Computed values

GGA-PBEsol run on Ru at the coincidence interface of Cu(111) with Ru(0001), one impurity atom per 0.72 nm², near-coincidence match of 13:12 surface cells, in-plane rotation 16.1°, misfit accommodated by straining the ruthenium -2.7% and -2.7% (remark: not checked against measurements; an idealized interface, with no sites tried inside the Ru) finished: impurity segregation energy from substitutional solution in bulk copper, energetically most favourable site (negative if bound) = -0.43 eV
r²SCAN run on Ru solute atom at the [001] symmetric tilt Σ5 (310) grain boundary in face-centred cubic Cu, Cu substitutional site, 2.7 Å off the boundary plane, 1 solute/0.81 nm² (remark: this method missed its lab check) finished: energy of the segregated solute minus that of the solute on a substitutional site in bulk Cu = 0.07 eV
r²SCAN run on Zn segregant at the Ti-terminated Cu(111)/TiN(111) coincidence interface, lowest-energy interstitial site, 1 solute per 0.66 nm², 4:3 surface-cell coincidence, twist 30°, TiN strain -2.4% and -2.4% (remark: not checked against measurements; an idealized interface, with no sites tried inside the TiN) finished: energy of the segregated solute minus that of the solute on a substitutional site in bulk Cu = 0.98 eV
r²SCAN run on interfacial Bi in the Cu(111)/Si3N4(0001) coincidence interface (beta polymorph of Si3N4), substitutional at the Cu site under greatest compression, 0.50 nm² per solute, 9:1 supercell matching, rotation 0°, in-plane strain in Si3N4 of -0.3% and -0.3% (remark: not checked against measurements; an idealized interface, with no sites tried inside the Si3N4) finished: energy of the segregated solute minus that of the solute on a substitutional site in bulk Cu = 0.06 eV
r²SCAN run on manganese segregated at the Cu(111)∥Al-terminated wz-AlN(0001) coincidence interface, 1 solute per 0.72 nm², 13:9 surface unit cell match, twist angle 13.9°, AlN strain -2.2% and -2.2% (remark: not checked against measurements; an idealized interface, with no sites tried inside the AlN) finished: impurity segregation energy from substitutional solution in bulk copper, energetically most favourable site (negative if bound) = -0.08 eV
r²SCAN run on Hf at the Cu(111)/bcc Ta(110) coincidence interface, one impurity atom per 0.78 nm², near-coincidence match of 14:10 surface cells, in-plane rotation 10.2°, misfit accommodated by straining the tantalum 3.1% and -2.7% (remark: not checked against measurements; an idealized interface, with no sites tried inside the Ta) finished: impurity segregation energy from substitutional solution in bulk copper, energetically most favourable site (negative if bound) = -0.38 eV
r²SCAN run on Ag at the coincidence heterointerface formed by Ta-terminated trigonal Ta2N(0001) and Cu(111), substitutional at the Cu site under greatest compression, 0.72 nm² per solute, 13:9 supercell matching, rotation 13.9°, in-plane strain in Ta2N of -1.2% and -1.2% (remark: not checked against measurements; an idealized interface, with no sites tried inside the Ta2N) finished: energy of the segregated solute minus that of the solute on a substitutional site in bulk Cu = 0.54 eV
GGA-PBEsol run on Co at the coincidence interface of Cu(111) with Ti(0001), one solute atom per 0.66 nm², matched at 4:3 surface cells, rotated by 30°, Ti strained by -0.6% and -0.6% (remark: not checked against measurements; an idealized interface, with no sites tried inside the Ti) finished: impurity segregation energy from substitutional solution in bulk copper, energetically most favourable site (negative if bound) = -0.55 eV